First-principles data

a-InGaZnO (In:Ga:Zn = 1:4:1), O atom (bonded to 1 In, 1 Ga and 1 Zn; 3.29 Å from the defect) at interstitial H (charge -1; as H on metal; nearest metals Zn at 1.7 Å, Zn at 1.7 Å, Ga at 2.6 Å, Ga at 3.1 Å and In at 3.3 Å) by HSE06 on r²SCAN geometries (remark: such values missed their lab check; a learned potential made the glass; usually not the lowest form at this charge) => electric quadrupole coupling constant C_Q of the O-17 nucleus 3.82 MHz
amorphous HfO2 surface at a coverage of 6.7 OH per nm², C atom (bonded to 3 H and C; one of 3 alike) of intact adsorbed tBuOH, coverage 0.84 per nm² by PBEsol ΔSCF on r²SCAN+rVV10 geometries (remark: not checked against measurements; one small patch, and a learned potential made the glass) => core-level C 1s binding-energy shift (relative to C bonded to 3 H and C in gaseous tBuOH) -0.83 eV